{"formula": "TiCoNiAl", "sg": "P4222", "xc": "MS-PBEl", "computed band gap [eV]": 0.00}